compound & symmetry & case & theory & remark & result \\
\hline
HfO2 & Pca21 & Mg on Hf's site next to Y on Hf's site & HSE06 hybrid DFT & - & pairing energy for Mg$_{\mathrm{Hf}}$ (q = -2) + Y$_{\mathrm{Hf}}$ (q = -1) → (Mg$_{\mathrm{Hf}}$–Y$_{\mathrm{Hf}}$) (q = -3) (> 0 is attractive) -0.26 eV \\
monoclinic ZrO2 & P21/c & Ca on Zr's site next to Mg on Zr's site & HSE06 hybrid DFT & the host may rearrange around Ca_Zr–Mg_Zr(0); the host may rearrange around Ca_Zr(0) & pairing energy for Ca$_{\mathrm{Zr}}$ (q = 0) + Mg$_{\mathrm{Zr}}$ (q = 0) → (Ca$_{\mathrm{Zr}}$–Mg$_{\mathrm{Zr}}$) (q = 0) (> 0 is attractive) 0.85 eV \\